Relaxed structures from a DFT study of these cases:
- a 2-atom Zn cluster on bare RuAl(110)
- a single Zn adatom on bare RuAl(110)
- a 3-atom Zn cluster on bare RuAl(110)
- a 4-atom Zn cluster on bare RuAl(110)
- a 5-atom Zn cluster on bare RuAl(110)
- a 6-atom Zn cluster on bare RuAl(110)

They can include metastable forms and reference structures, such as a clean host or a free molecule. Learned potentials proposed many of the starting structures, and made any amorphous part.

A slab (Al32Ru32Zn3, net moment 0.5 μB), relaxed in r2SCAN+rVV10 with the first 32 atoms held:
67
Lattice="11.9071 0 0 -5.9535 8.4196 0 0 0 24.8" pbc="T T F"
Al 1.488 0 2
Al 4.465 0 2
Al 7.442 0 2
Al 10.419 0 2
Ru 0 2.105 2
Ru 2.977 2.105 2
Ru 5.954 2.105 2
Ru 8.93 2.105 2
Al -1.488 4.21 2
Al 1.488 4.21 2
Al 4.465 4.21 2
Al 7.442 4.21 2
Ru -2.977 6.315 2
Ru 0 6.315 2
Ru 2.977 6.315 2
Ru 5.954 6.315 2
Ru 0 0 4.105
Ru 2.977 0 4.105
Ru 5.954 0 4.105
Ru 8.93 0 4.105
Al -1.488 2.105 4.105
Al 1.488 2.105 4.105
Al 4.465 2.105 4.105
Al 7.442 2.105 4.105
Ru -2.977 4.21 4.105
Ru 0 4.21 4.105
Ru 2.977 4.21 4.105
Ru 5.954 4.21 4.105
Al -4.465 6.315 4.105
Al -1.488 6.315 4.105
Al 1.488 6.315 4.105
Al 4.465 6.315 4.105
Al 1.486 0 6.175
Al 4.468 0 6.176
Al 7.41 0 6.194
Al 10.451 0 6.194
Ru 0.009 2.11 6.197
Ru 2.977 2.104 6.193
Ru 5.945 2.111 6.196
Ru 8.93 2.107 6.204
Al -1.489 4.208 6.19
Al 1.489 4.212 6.19
Al 4.465 4.212 6.19
Al 7.442 4.208 6.19
Ru -2.977 6.316 6.193
Ru -0.009 6.309 6.196
Ru 2.977 6.313 6.204
Ru 5.962 6.309 6.196
Ru 8.93 0 8.25
Ru 2.976 0 8.273
Al -1.464 2.091 8.28
Al 1.5 2.115 8.298
Al 4.454 2.113 8.298
Al 7.418 2.091 8.28
Ru 0 4.21 8.288
Ru 2.977 4.218 8.284
Ru 5.953 4.21 8.288
Ru 8.931 4.201 8.286
Al -4.454 6.305 8.298
Al -1.5 6.306 8.298
Al 1.463 6.329 8.28
Al 4.49 6.329 8.28
Ru 0.066 0 8.353
Ru 5.889 0 8.353
Zn 7.477 0.003 10.281
Zn 10.385 0.004 10.281
Zn 8.932 0.082 12.342

A slab (Al32Ru32Zn3), relaxed in RPBE with the first 32 atoms held:
67
Lattice="11.9071 0 0 -5.9535 8.4196 0 0 0 24.8" pbc="T T F"
Al 1.488 0 2
Al 4.465 0 2
Al 7.442 0 2
Al 10.419 0 2
Ru 0 2.105 2
Ru 2.977 2.105 2
Ru 5.954 2.105 2
Ru 8.93 2.105 2
Al -1.488 4.21 2
Al 1.488 4.21 2
Al 4.465 4.21 2
Al 7.442 4.21 2
Ru -2.977 6.315 2
Ru 0 6.315 2
Ru 2.977 6.315 2
Ru 5.954 6.315 2
Ru 0 0 4.105
Ru 2.977 0 4.105
Ru 5.954 0 4.105
Ru 8.93 0 4.105
Al -1.488 2.105 4.105
Al 1.488 2.105 4.105
Al 4.465 2.105 4.105
Al 7.442 2.105 4.105
Ru -2.977 4.21 4.105
Ru 0 4.21 4.105
Ru 2.977 4.21 4.105
Ru 5.954 4.21 4.105
Al -4.465 6.315 4.105
Al -1.488 6.315 4.105
Al 1.488 6.315 4.105
Al 4.465 6.315 4.105
Al 1.476 0 6.232
Al 4.478 0 6.233
Ru 0.007 2.111 6.244
Ru 2.977 2.097 6.241
Ru 5.947 2.111 6.244
Ru 8.93 2.097 6.248
Al -1.495 4.209 6.238
Al 1.495 4.211 6.238
Al 4.459 4.211 6.238
Al 7.449 4.209 6.239
Ru -2.977 6.323 6.241
Ru -0.007 6.308 6.244
Ru 2.977 6.322 6.248
Ru 5.96 6.309 6.244
Al 7.416 0 6.264
Al 10.444 0 6.264
Ru 2.976 0 8.349
Ru 8.93 0 8.391
Al -1.47 2.098 8.385
Al 1.498 2.112 8.415
Al 4.456 2.111 8.415
Al 7.424 2.098 8.385
Ru 0 4.21 8.37
Ru 2.977 4.215 8.38
Ru 5.953 4.21 8.37
Ru 8.931 4.205 8.382
Al -4.456 6.307 8.415
Al -1.498 6.308 8.415
Al 1.47 6.322 8.387
Al 4.484 6.322 8.386
Ru 0.053 0 8.466
Ru 5.902 0 8.466
Zn 7.453 0.008 10.495
Zn 10.408 0.008 10.495
Zn 8.932 0.071 12.749

A slab (Al32Ru32Zn4), relaxed in PBEsol with the first 32 atoms held:
68
Lattice="11.9071 0 0 -5.9535 8.4196 0 0 0 24.8" pbc="T T F"
Al 1.488 0 2
Al 4.465 0 2
Al 7.442 0 2
Al 10.419 0 2
Ru 0 2.105 2
Ru 2.977 2.105 2
Ru 5.954 2.105 2
Ru 8.93 2.105 2
Al -1.488 4.21 2
Al 1.488 4.21 2
Al 4.465 4.21 2
Al 7.442 4.21 2
Ru -2.977 6.315 2
Ru 0 6.315 2
Ru 2.977 6.315 2
Ru 5.954 6.315 2
Ru 0 0 4.105
Ru 2.977 0 4.105
Ru 5.954 0 4.105
Ru 8.93 0 4.105
Al -1.488 2.105 4.105
Al 1.488 2.105 4.105
Al 4.465 2.105 4.105
Al 7.442 2.105 4.105
Ru -2.977 4.21 4.105
Ru 0 4.21 4.105
Ru 2.977 4.21 4.105
Ru 5.954 4.21 4.105
Al -4.465 6.315 4.105
Al -1.488 6.315 4.105
Al 1.488 6.315 4.105
Al 4.465 6.315 4.105
Al 1.483 0 6.17
Al 4.446 -0.001 6.218
Al 7.433 0 6.166
Al 10.452 0.001 6.203
Ru 0.006 2.113 6.196
Ru 2.969 2.106 6.196
Ru 5.947 2.103 6.197
Ru 8.941 2.102 6.196
Al -1.489 4.212 6.172
Al 1.49 4.216 6.183
Al 4.465 4.208 6.173
Al 7.443 4.204 6.183
Ru -2.985 6.313 6.196
Ru -0.006 6.317 6.197
Ru 2.987 6.318 6.197
Ru 5.959 6.307 6.195
Ru 2.898 0.002 8.332
Ru 5.993 0.002 8.304
Ru 8.902 -0.001 8.255
Al -1.469 2.087 8.299
Al 1.486 2.143 8.339
Al 4.446 2.09 8.29
Al 7.446 2.138 8.293
Ru -2.959 4.208 8.253
Ru -0.017 4.212 8.252
Ru 2.996 4.213 8.255
Ru 5.935 4.207 8.255
Al -1.506 6.331 8.29
Al 1.49 6.282 8.294
Al 4.484 6.333 8.299
Al 7.441 6.277 8.338
Ru -5.884 8.417 8.335
Zn 4.522 0.004 10.24
Zn 7.438 0 10.316
Zn 10.352 0 10.262
Zn 8.874 0.01 12.377

A slab (Al32Ru32Zn4), relaxed in PBEsol with the first 32 atoms held:
68
Lattice="11.9071 0 0 -5.9535 8.4196 0 0 0 24.8" pbc="T T F"
Al 1.488 0 2
Al 4.465 0 2
Al 7.442 0 2
Al 10.419 0 2
Ru 0 2.105 2
Ru 2.977 2.105 2
Ru 5.954 2.105 2
Ru 8.93 2.105 2
Al -1.488 4.21 2
Al 1.488 4.21 2
Al 4.465 4.21 2
Al 7.442 4.21 2
Ru -2.977 6.315 2
Ru 0 6.315 2
Ru 2.977 6.315 2
Ru 5.954 6.315 2
Ru 0 0 4.105
Ru 2.977 0 4.105
Ru 5.954 0 4.105
Ru 8.93 0 4.105
Al -1.488 2.105 4.105
Al 1.488 2.105 4.105
Al 4.465 2.105 4.105
Al 7.442 2.105 4.105
Ru -2.977 4.21 4.105
Ru 0 4.21 4.105
Ru 2.977 4.21 4.105
Ru 5.954 4.21 4.105
Al -4.465 6.315 4.105
Al -1.488 6.315 4.105
Al 1.488 6.315 4.105
Al 4.465 6.315 4.105
Al 1.477 4.226 6.146
Al 4.49 0.002 6.22
Al 7.441 0.01 6.207
Ru -0.004 2.114 6.183
Ru 2.936 2.095 6.168
Ru 5.958 2.105 6.192
Ru 8.965 2.107 6.157
Al -1.477 4.222 6.176
Al 4.463 4.201 6.233
Al 7.442 4.201 6.194
Ru -2.976 6.31 6.214
Ru 0.008 6.332 6.199
Ru 2.98 6.325 6.21
Ru 5.943 6.29 6.205
Al -4.506 8.402 6.203
Al 4.479 8.416 6.157
Al 4.349 2.125 8.165
Al 7.611 2.091 8.213
Ru 0.039 4.238 8.248
Ru 3.069 8.402 8.246
Al 1.444 2.07 8.294
Al -1.465 2.157 8.308
Ru 2.845 4.23 8.284
Ru -2.933 4.256 8.252
Al 4.484 6.221 8.326
Al 7.383 6.291 8.318
Al -1.425 6.35 8.314
Al 1.481 6.403 8.349
Ru -2.997 8.377 8.274
Ru 5.856 8.409 8.329
Ru 6 0.098 8.414
Ru 6.035 4.109 8.38
Zn 6.047 2.092 10.179
Zn 4.357 4.069 10.217
Zn -4.454 8.414 10.233
Zn 4.334 0.163 10.29

A slab (Al32Ru32Zn4), relaxed in PBEsol with the first 32 atoms held:
68
Lattice="11.9071 0 0 -5.9535 8.4196 0 0 0 24.8" pbc="T T F"
Al 1.488 0 2
Al 4.465 0 2
Al 7.442 0 2
Al 10.419 0 2
Ru 0 2.105 2
Ru 2.977 2.105 2
Ru 5.954 2.105 2
Ru 8.93 2.105 2
Al -1.488 4.21 2
Al 1.488 4.21 2
Al 4.465 4.21 2
Al 7.442 4.21 2
Ru -2.977 6.315 2
Ru 0 6.315 2
Ru 2.977 6.315 2
Ru 5.954 6.315 2
Ru 0 0 4.105
Ru 2.977 0 4.105
Ru 5.954 0 4.105
Ru 8.93 0 4.105
Al -1.488 2.105 4.105
Al 1.488 2.105 4.105
Al 4.465 2.105 4.105
Al 7.442 2.105 4.105
Ru -2.977 4.21 4.105
Ru 0 4.21 4.105
Ru 2.977 4.21 4.105
Ru 5.954 4.21 4.105
Al -4.465 6.315 4.105
Al -1.488 6.315 4.105
Al 1.488 6.315 4.105
Al 4.465 6.315 4.105
Al 1.493 0.001 6.171
Al 4.43 0.005 6.205
Al 7.454 0.006 6.182
Al 10.435 0 6.218
Ru 0.006 2.104 6.2
Ru 2.968 2.115 6.198
Ru 5.944 2.106 6.194
Ru 8.941 2.104 6.2
Al -1.478 4.21 6.192
Al 1.48 4.216 6.194
Al 4.46 4.207 6.182
Al 7.446 4.199 6.185
Ru -2.994 6.305 6.176
Ru -0.009 6.332 6.183
Ru 2.996 6.316 6.179
Ru 5.96 6.304 6.189
Ru 5.944 4.191 8.248
Al -1.527 6.304 8.218
Al 1.507 6.283 8.208
Ru 5.963 0.043 8.258
Al -1.457 2.09 8.311
Al 4.429 2.091 8.312
Al 7.455 2.124 8.301
Ru -0.005 4.21 8.325
Ru 2.983 4.198 8.266
Ru 8.938 4.191 8.26
Al 4.481 6.306 8.279
Al 7.448 6.27 8.334
Ru -5.878 8.397 8.312
Ru -3.036 8.405 8.338
Ru 2.947 8.417 8.328
Al 1.478 2.122 8.352
Zn -1.404 8.115 10.241
Zn 4.437 8.358 10.237
Zn 1.438 8.111 10.28
Zn 0.003 5.592 10.368

A slab (Al32Ru32Zn4), relaxed in PBEsol with the first 32 atoms held:
68
Lattice="11.9071 0 0 -5.9535 8.4196 0 0 0 24.8" pbc="T T F"
Al 1.488 0 2
Al 4.465 0 2
Al 7.442 0 2
Al 10.419 0 2
Ru 0 2.105 2
Ru 2.977 2.105 2
Ru 5.954 2.105 2
Ru 8.93 2.105 2
Al -1.488 4.21 2
Al 1.488 4.21 2
Al 4.465 4.21 2
Al 7.442 4.21 2
Ru -2.977 6.315 2
Ru 0 6.315 2
Ru 2.977 6.315 2
Ru 5.954 6.315 2
Ru 0 0 4.105
Ru 2.977 0 4.105
Ru 5.954 0 4.105
Ru 8.93 0 4.105
Al -1.488 2.105 4.105
Al 1.488 2.105 4.105
Al 4.465 2.105 4.105
Al 7.442 2.105 4.105
Ru -2.977 4.21 4.105
Ru 0 4.21 4.105
Ru 2.977 4.21 4.105
Ru 5.954 4.21 4.105
Al -4.465 6.315 4.105
Al -1.488 6.315 4.105
Al 1.488 6.315 4.105
Al 4.465 6.315 4.105
Al 1.523 0 6.205
Al 4.46 0 6.17
Al 7.421 0.001 6.221
Al 10.41 0 6.165
Ru 0.011 2.101 6.197
Ru 2.982 2.114 6.192
Ru 5.946 2.107 6.195
Ru 8.924 2.102 6.193
Al -1.487 4.203 6.183
Al 1.488 4.213 6.173
Al 4.466 4.217 6.182
Al 7.442 4.207 6.173
Ru -2.971 6.306 6.193
Ru -0.007 6.314 6.195
Ru 2.97 6.318 6.194
Ru 5.964 6.319 6.197
Ru 5.971 4.212 8.25
Ru 3.05 0 8.336
Ru 5.871 -0.001 8.333
Ru 8.972 0 8.299
Ru 11.878 0 8.251
Al -1.486 2.138 8.289
Al 1.509 2.086 8.296
Al 4.462 2.142 8.335
Al 7.423 2.089 8.286
Ru 0.019 4.206 8.251
Ru 2.959 4.213 8.253
Ru 8.913 4.206 8.252
Al -4.445 6.332 8.295
Al -1.491 6.277 8.335
Al 1.47 6.33 8.285
Al 4.467 6.281 8.289
Zn 1.55 8.417 10.231
Zn -4.532 8.416 10.252
Zn 4.46 8.416 10.308
Zn 11.872 0.014 12.37

A slab (Al32Ru32Zn4, net moment 0.9 μB), relaxed in r2SCAN+rVV10 with the first 32 atoms held:
68
Lattice="11.9071 0 0 -5.9535 8.4196 0 0 0 24.8" pbc="T T F"
Al 1.488 0 2
Al 4.465 0 2
Al 7.442 0 2
Al 10.419 0 2
Ru 0 2.105 2
Ru 2.977 2.105 2
Ru 5.954 2.105 2
Ru 8.93 2.105 2
Al -1.488 4.21 2
Al 1.488 4.21 2
Al 4.465 4.21 2
Al 7.442 4.21 2
Ru -2.977 6.315 2
Ru 0 6.315 2
Ru 2.977 6.315 2
Ru 5.954 6.315 2
Ru 0 0 4.105
Ru 2.977 0 4.105
Ru 5.954 0 4.105
Ru 8.93 0 4.105
Al -1.488 2.105 4.105
Al 1.488 2.105 4.105
Al 4.465 2.105 4.105
Al 7.442 2.105 4.105
Ru -2.977 4.21 4.105
Ru 0 4.21 4.105
Ru 2.977 4.21 4.105
Ru 5.954 4.21 4.105
Al -4.465 6.315 4.105
Al -1.488 6.315 4.105
Al 1.488 6.315 4.105
Al 4.465 6.315 4.105
Al 4.488 0.002 6.224
Al 7.442 0.011 6.206
Ru -0.004 2.113 6.19
Ru 2.936 2.095 6.176
Ru 5.958 2.105 6.198
Ru 8.964 2.108 6.162
Al -1.476 4.222 6.178
Al 1.476 4.226 6.151
Al 4.462 4.2 6.232
Al 7.443 4.202 6.199
Ru -2.973 6.306 6.221
Ru 0.008 6.331 6.206
Ru 2.98 6.326 6.214
Ru 5.942 6.292 6.211
Al -4.504 8.401 6.204
Al 4.476 8.417 6.159
Al 4.352 2.121 8.162
Al 7.607 2.095 8.203
Al 1.443 2.065 8.285
Al -1.47 2.152 8.292
Ru 0.032 4.235 8.274
Ru 2.848 4.227 8.301
Ru -2.927 4.257 8.279
Al 4.481 6.218 8.313
Al 7.381 6.292 8.307
Al -1.422 6.36 8.303
Al 1.48 6.4 8.332
Ru -3 8.377 8.296
Ru 3.064 8.402 8.27
Ru 5.852 8.41 8.346
Ru 6.008 0.098 8.43
Ru 6.03 4.109 8.397
Zn 6.051 2.092 10.183
Zn 4.364 4.082 10.236
Zn -4.452 8.412 10.249
Zn 4.343 0.149 10.302

A slab (Al32Ru32Zn4), relaxed in RPBE with the first 32 atoms held:
68
Lattice="11.9071 0 0 -5.9535 8.4196 0 0 0 24.8" pbc="T T F"
Al 1.488 0 2
Al 4.465 0 2
Al 7.442 0 2
Al 10.419 0 2
Ru 0 2.105 2
Ru 2.977 2.105 2
Ru 5.954 2.105 2
Ru 8.93 2.105 2
Al -1.488 4.21 2
Al 1.488 4.21 2
Al 4.465 4.21 2
Al 7.442 4.21 2
Ru -2.977 6.315 2
Ru 0 6.315 2
Ru 2.977 6.315 2
Ru 5.954 6.315 2
Ru 0 0 4.105
Ru 2.977 0 4.105
Ru 5.954 0 4.105
Ru 8.93 0 4.105
Al -1.488 2.105 4.105
Al 1.488 2.105 4.105
Al 4.465 2.105 4.105
Al 7.442 2.105 4.105
Ru -2.977 4.21 4.105
Ru 0 4.21 4.105
Ru 2.977 4.21 4.105
Ru 5.954 4.21 4.105
Al -4.465 6.315 4.105
Al -1.488 6.315 4.105
Al 1.488 6.315 4.105
Al 4.465 6.315 4.105
Ru -0.002 2.111 6.237
Ru 2.942 2.094 6.226
Ru 5.955 2.105 6.247
Ru 8.961 2.107 6.207
Al -1.478 4.222 6.23
Al 1.481 4.224 6.207
Al 4.479 8.416 6.214
Al 4.481 0.003 6.288
Al 7.439 0.011 6.258
Al 4.46 4.199 6.291
Al 7.442 4.202 6.255
Ru -2.975 6.314 6.264
Ru 0.007 6.334 6.251
Ru 2.978 6.323 6.259
Ru 5.943 6.291 6.256
Al -4.498 8.403 6.265
Al 4.361 2.12 8.28
Al 7.604 2.101 8.302
Al -1.47 2.15 8.405
Al 1.445 2.07 8.396
Ru 0.029 4.233 8.361
Ru 2.862 4.226 8.407
Ru -2.928 4.259 8.369
Al 4.48 6.226 8.417
Al 7.383 6.291 8.413
Al -1.423 6.359 8.407
Al 1.48 6.389 8.449
Ru -3.003 8.379 8.423
Ru 3.054 8.4 8.354
Ru 6.01 0.096 8.547
Ru 6.021 4.113 8.512
Ru 5.863 8.409 8.452
Zn 6.105 2.1 10.392
Zn 4.347 4.125 10.44
Zn 4.353 0.105 10.507
Zn -4.48 8.403 10.454

A slab (Al32Ru32Zn4, net moment 1.1 μB), relaxed in r2SCAN+rVV10 with the first 32 atoms held:
68
Lattice="11.9071 0 0 -5.9535 8.4196 0 0 0 24.8" pbc="T T F"
Al 1.488 0 2
Al 4.465 0 2
Al 7.442 0 2
Al 10.419 0 2
Ru 0 2.105 2
Ru 2.977 2.105 2
Ru 5.954 2.105 2
Ru 8.93 2.105 2
Al -1.488 4.21 2
Al 1.488 4.21 2
Al 4.465 4.21 2
Al 7.442 4.21 2
Ru -2.977 6.315 2
Ru 0 6.315 2
Ru 2.977 6.315 2
Ru 5.954 6.315 2
Ru 0 0 4.105
Ru 2.977 0 4.105
Ru 5.954 0 4.105
Ru 8.93 0 4.105
Al -1.488 2.105 4.105
Al 1.488 2.105 4.105
Al 4.465 2.105 4.105
Al 7.442 2.105 4.105
Ru -2.977 4.21 4.105
Ru 0 4.21 4.105
Ru 2.977 4.21 4.105
Ru 5.954 4.21 4.105
Al -4.465 6.315 4.105
Al -1.488 6.315 4.105
Al 1.488 6.315 4.105
Al 4.465 6.315 4.105
Al 1.526 0 6.203
Al 4.459 0 6.169
Al 7.422 0 6.22
Al 10.408 0 6.168
Ru 0.012 2.103 6.201
Ru 2.984 2.114 6.197
Ru 5.945 2.106 6.199
Ru 8.923 2.104 6.198
Al -1.487 4.202 6.19
Al 1.489 4.213 6.181
Al 4.466 4.218 6.19
Al 7.442 4.207 6.182
Ru -2.97 6.305 6.197
Ru -0.009 6.314 6.199
Ru 2.97 6.316 6.198
Ru 5.965 6.317 6.201
Ru 8.966 0 8.319
Ru 11.886 0 8.263
Al -1.486 2.131 8.273
Al 1.512 2.082 8.283
Al 4.463 2.145 8.315
Al 7.421 2.084 8.272
Ru 0.017 4.205 8.279
Ru 2.961 4.215 8.281
Ru 5.97 4.215 8.28
Ru 8.915 4.205 8.282
Al -4.441 6.337 8.282
Al -1.491 6.274 8.315
Al 1.468 6.335 8.272
Al 4.467 6.288 8.272
Ru 3.057 0 8.362
Ru 5.864 0 8.353
Zn 7.506 -0.001 10.247
Zn -4.539 8.418 10.267
Zn 4.464 8.418 10.315
Zn 5.917 8.402 12.382

A slab (Al32Ru32Zn4), relaxed in RPBE with the first 32 atoms held:
68
Lattice="11.9071 0 0 -5.9535 8.4196 0 0 0 24.8" pbc="T T F"
Al 1.488 0 2
Al 4.465 0 2
Al 7.442 0 2
Al 10.419 0 2
Ru 0 2.105 2
Ru 2.977 2.105 2
Ru 5.954 2.105 2
Ru 8.93 2.105 2
Al -1.488 4.21 2
Al 1.488 4.21 2
Al 4.465 4.21 2
Al 7.442 4.21 2
Ru -2.977 6.315 2
Ru 0 6.315 2
Ru 2.977 6.315 2
Ru 5.954 6.315 2
Ru 0 0 4.105
Ru 2.977 0 4.105
Ru 5.954 0 4.105
Ru 8.93 0 4.105
Al -1.488 2.105 4.105
Al 1.488 2.105 4.105
Al 4.465 2.105 4.105
Al 7.442 2.105 4.105
Ru -2.977 4.21 4.105
Ru 0 4.21 4.105
Ru 2.977 4.21 4.105
Ru 5.954 4.21 4.105
Al -4.465 6.315 4.105
Al -1.488 6.315 4.105
Al 1.488 6.315 4.105
Al 4.465 6.315 4.105
Al 4.46 0 6.23
Al 10.412 0 6.242
Ru 0.01 2.098 6.245
Ru 2.983 2.111 6.245
Ru 5.946 2.105 6.245
Ru 8.925 2.1 6.245
Al -1.487 4.203 6.238
Al 1.488 4.212 6.232
Al 4.467 4.217 6.238
Al 7.442 4.208 6.232
Ru -2.971 6.309 6.244
Ru -0.008 6.315 6.245
Ru 2.971 6.32 6.245
Ru 5.963 6.322 6.245
Al 1.514 0 6.267
Al 7.428 0 6.279
Ru 8.956 0 8.446
Ru 11.889 0 8.403
Al -1.485 2.127 8.38
Al 1.507 2.09 8.39
Al 4.462 2.137 8.432
Al 7.424 2.09 8.379
Ru 0.013 4.207 8.369
Ru 2.965 4.215 8.37
Ru 5.966 4.213 8.369
Ru 8.918 4.205 8.37
Al -4.446 6.329 8.389
Al -1.492 6.282 8.432
Al 1.47 6.33 8.379
Al 4.468 6.292 8.379
Ru 3.039 0 8.456
Ru 5.883 0 8.451
Zn 1.437 0 10.472
Zn 7.479 0.001 10.456
Zn 10.424 0 10.519
Zn 11.86 0.004 12.795

A slab (Al32Ru32Zn5), relaxed in PBEsol with the first 32 atoms held:
69
Lattice="11.9071 0 0 -5.9535 8.4196 0 0 0 24.8" pbc="T T F"
Al 1.488 0 2
Al 4.465 0 2
Al 7.442 0 2
Al 10.419 0 2
Ru 0 2.105 2
Ru 2.977 2.105 2
Ru 5.954 2.105 2
Ru 8.93 2.105 2
Al -1.488 4.21 2
Al 1.488 4.21 2
Al 4.465 4.21 2
Al 7.442 4.21 2
Ru -2.977 6.315 2
Ru 0 6.315 2
Ru 2.977 6.315 2
Ru 5.954 6.315 2
Ru 0 0 4.105
Ru 2.977 0 4.105
Ru 5.954 0 4.105
Ru 8.93 0 4.105
Al -1.488 2.105 4.105
Al 1.488 2.105 4.105
Al 4.465 2.105 4.105
Al 7.442 2.105 4.105
Ru -2.977 4.21 4.105
Ru 0 4.21 4.105
Ru 2.977 4.21 4.105
Ru 5.954 4.21 4.105
Al -4.465 6.315 4.105
Al -1.488 6.315 4.105
Al 1.488 6.315 4.105
Al 4.465 6.315 4.105
Al 4.467 0.008 6.202
Al 7.42 0.006 6.221
Ru 0.01 2.105 6.182
Ru 2.946 2.105 6.156
Ru 5.942 2.105 6.186
Ru 8.969 2.105 6.172
Al -1.455 4.225 6.194
Al 1.479 4.22 6.165
Al 4.467 4.202 6.202
Al 7.42 4.204 6.221
Ru -2.977 6.319 6.213
Ru -0.001 6.337 6.198
Ru 2.977 6.31 6.214
Ru 5.953 6.293 6.198
Al -4.474 8.409 6.164
Al 4.499 8.405 6.194
Al 4.3 2.105 8.215
Al 7.53 2.104 8.157
Ru 2.917 4.249 8.245
Ru -3.037 8.381 8.245
Al -1.436 2.104 8.265
Al 1.483 2.106 8.315
Ru -2.946 4.237 8.271
Ru 0.064 4.225 8.318
Al 7.391 6.25 8.321
Al 4.506 6.273 8.322
Al -1.449 6.356 8.32
Al 1.437 6.379 8.321
Ru -5.888 8.404 8.318
Ru 3.008 8.391 8.272
Ru 5.887 0.099 8.412
Ru 5.887 4.11 8.413
Zn 10.396 0.022 10.241
Zn 5.854 2.105 10.194
Zn -1.513 4.185 10.242
Zn 7.558 0.169 10.28
Zn 7.558 4.04 10.279

A slab (Al32Ru32Zn5), relaxed in PBEsol with the first 32 atoms held:
69
Lattice="11.9071 0 0 -5.9535 8.4196 0 0 0 24.8" pbc="T T F"
Al 1.488 0 2
Al 4.465 0 2
Al 7.442 0 2
Al 10.419 0 2
Ru 0 2.105 2
Ru 2.977 2.105 2
Ru 5.954 2.105 2
Ru 8.93 2.105 2
Al -1.488 4.21 2
Al 1.488 4.21 2
Al 4.465 4.21 2
Al 7.442 4.21 2
Ru -2.977 6.315 2
Ru 0 6.315 2
Ru 2.977 6.315 2
Ru 5.954 6.315 2
Ru 0 0 4.105
Ru 2.977 0 4.105
Ru 5.954 0 4.105
Ru 8.93 0 4.105
Al -1.488 2.105 4.105
Al 1.488 2.105 4.105
Al 4.465 2.105 4.105
Al 7.442 2.105 4.105
Ru -2.977 4.21 4.105
Ru 0 4.21 4.105
Ru 2.977 4.21 4.105
Ru 5.954 4.21 4.105
Al -4.465 6.315 4.105
Al -1.488 6.315 4.105
Al 1.488 6.315 4.105
Al 4.465 6.315 4.105
Ru -2.942 6.315 6.135
Ru -0.035 6.315 6.135
Al 1.496 0.007 6.192
Al 4.466 0.02 6.175
Al 7.434 0.007 6.193
Ru -0.003 2.091 6.216
Ru 2.98 2.119 6.216
Ru 5.951 2.119 6.216
Ru 8.933 2.091 6.216
Al -1.489 4.191 6.176
Al 1.481 4.204 6.192
Al 7.45 4.203 6.192
Ru 2.956 6.315 6.165
Ru 5.974 6.315 6.165
Al 4.465 4.219 6.257
Al 4.465 8.411 6.257
Al 4.465 6.315 8.133
Al -4.311 6.315 8.153
Al 1.335 6.315 8.153
Ru 3.025 0.037 8.262
Ru 5.905 0.037 8.263
Al 10.419 2.007 8.342
Al 4.465 2.204 8.341
Ru -2.93 4.172 8.263
Ru -0.047 4.172 8.262
Al -1.488 6.313 8.262
Al 1.489 2.104 8.351
Al 7.441 2.104 8.351
Ru 2.878 4.277 8.394
Ru 6.052 4.277 8.394
Ru -5.856 8.353 8.394
Ru 2.879 8.353 8.394
Zn 2.677 6.313 10.207
Zn 6.254 6.315 10.207
Zn 4.466 4.301 10.305
Zn 4.465 8.327 10.305
Zn 4.465 6.314 11.922

A slab (Al32Ru32Zn5, net moment 1.2 μB), relaxed in r2SCAN+rVV10 with the first 32 atoms held:
69
Lattice="11.9071 0 0 -5.9535 8.4196 0 0 0 24.8" pbc="T T F"
Al 1.488 0 2
Al 4.465 0 2
Al 7.442 0 2
Al 10.419 0 2
Ru 0 2.105 2
Ru 2.977 2.105 2
Ru 5.954 2.105 2
Ru 8.93 2.105 2
Al -1.488 4.21 2
Al 1.488 4.21 2
Al 4.465 4.21 2
Al 7.442 4.21 2
Ru -2.977 6.315 2
Ru 0 6.315 2
Ru 2.977 6.315 2
Ru 5.954 6.315 2
Ru 0 0 4.105
Ru 2.977 0 4.105
Ru 5.954 0 4.105
Ru 8.93 0 4.105
Al -1.488 2.105 4.105
Al 1.488 2.105 4.105
Al 4.465 2.105 4.105
Al 7.442 2.105 4.105
Ru -2.977 4.21 4.105
Ru 0 4.21 4.105
Ru 2.977 4.21 4.105
Ru 5.954 4.21 4.105
Al -4.465 6.315 4.105
Al -1.488 6.315 4.105
Al 1.488 6.315 4.105
Al 4.465 6.315 4.105
Al 4.467 0.009 6.202
Al 7.422 0.007 6.224
Ru 0.009 2.105 6.188
Ru 2.948 2.105 6.16
Ru 5.943 2.105 6.191
Ru 8.969 2.105 6.179
Al -1.455 4.225 6.198
Al 1.479 4.219 6.166
Al 4.467 4.201 6.202
Al 7.422 4.203 6.224
Ru -2.979 6.322 6.22
Ru -0.001 6.337 6.203
Ru 2.975 6.307 6.22
Ru 5.953 6.293 6.203
Al -4.474 8.41 6.166
Al 4.499 8.405 6.198
Al 4.303 2.105 8.204
Al 7.526 2.105 8.154
Al -1.433 2.105 8.262
Al 1.488 2.106 8.293
Ru -2.945 4.235 8.291
Ru 0.074 4.225 8.34
Ru 2.916 4.253 8.266
Al 7.389 6.241 8.308
Al 4.508 6.28 8.31
Al -1.446 6.35 8.31
Al 1.435 6.388 8.308
Ru -5.879 8.405 8.34
Ru -3.038 8.377 8.266
Ru 3.009 8.395 8.291
Ru 5.882 0.1 8.429
Ru 5.882 4.11 8.429
Zn 5.85 2.105 10.199
Zn 10.391 0.014 10.257
Zn 7.551 0.158 10.292
Zn 7.551 4.052 10.293
Zn -1.517 4.196 10.257
